Computed values

RhRu5 (P-6m2, hexagonal), (11-20)-oriented surface, 8.1 Å thick | SOGGA (remark: doubtful: it includes the strain energy of another functional's geometry) | E_surf: 3.94 J/m2
Sn2TiO4 (P42/mbc), Mn substituting for Sn, 1 in 8 | PBEsol | net spin magnetization integrated over the cell: 5 μB | maximum spin magnetic moment on a single atom: 3.846 μB
Hf3ScTe8 (C2/m, monoclinic) | MS-PBEl | N(E) within ~0.4 eV of E_F: 0.261 states/eV per atom
SnMgGeO3 (Cm, monoclinic) | r2SCAN-L | strong-absorption onset (α = 10 μm⁻¹): 2.625 eV | 589 nm reflectivity: 20.06 % | refractive index n (λ = 589 nm): 2.622 | k (589 nm): 0.000 | refractive index n (λ = 193 nm): 1.806 | k (193 nm): 1.270